Crystal & Symmetry & System & Functional & Remark & Result \\
\hline
In3AlP2As2 & Pmm2 & - & PBEsol & without LO-TO splitting & highest zone-center phonon frequency 384 cm⁻¹ \\
palladium tin selenide PdSnSe2 & R-3m & - & SG4 & without LO-TO splitting & highest zone-center phonon frequency 155 cm⁻¹ \\
Sr3ZnO & Pm-3m & - & r2SCAN & without LO-TO splitting & highest zone-center phonon frequency 233 cm⁻¹ \\
InHBrI & R3m & - & LDA & without LO-TO splitting & highest zone-center phonon frequency 755 cm⁻¹ \\
titanium tantalum vanadium germanide TiTaV2Ge2 & P4mm & - & SG4 & - & density of states within about 0.2 eV of the Fermi level 0.449 states/eV per atom \\
Cs2RbMg3H9 & R-3m & - & PBEsol & - & static dielectric constant 8 \\
MgCN2 & P63/mmc & +2.25% shear strain between [1-100] and [11-20] & r2SCAN & - & energy relative to the unstrained cell 0.955 meV/atom; shear stress 1.250 GPa \\
Al2AsSb & I-42d & +2.4% biaxial strain in the (001) plane & r2SCAN & - & lattice constant a 6.076 Å; lattice constant c 11.54 Å; density 3.908 g/cm³; mean distance to the nearest neighbour 2.544 Å; shortest distance from Sb to its first shell of neighbours 2.684 Å; longest distance from Sb to its first shell of neighbours 2.684 Å \\